First-principles data

## MgLaPd2 (space group R-3m)
PET-MAD-S 1.6 (machine-learned potential) results
lowest optical-branch frequency at the BZ center (negative for an imaginary mode): 89.11 1/cm

## Cd2Mg5S4Se3 (space group R3m)
PET-MAD-S 1.6+D3(BJ) (machine-learned potential) results
lowest optical-branch frequency at the BZ center (negative for an imaginary mode): 25.58 1/cm